| formula | space group | method | result |
|---|---|---|---|
| BaV2O2F8 | P-1 | GW (G0W0@r2SCAN) | calculated VBM–CBM gap 7.68 eV |
| V3Tc3MnRu | R3m | r2SCAN+rVV10 | cell volume per atom 13.4 Å^3/atom |